First-principles data

Formula & Symmetry & Case & measured & Theory & Result \\
\hline
Rb2MoF6 & P-3m1 & using the Cs2MoF6 cell parameters & - & HSE06 & magnetic moment 0.22 μB/atom \\
AlGa2 & I4/mmm & - & - & r2SCAN+SOC & formation energy 0.11 eV/atom \\
alpha-ThSi2-type LaSi2 & - & - & formation enthalpy = -44.4 kcal/mol (298 K) & r2SCAN & formation energy -0.71 eV/atom \\
Hg3Zn3S4Se2 & P3m1 & [11-20] axis strained uniaxially by +0.75% & - & r2SCAN & energy relative to the unstrained cell 0.204 meV/atom; uniaxial stress, positive in tension 0.409 GPa \\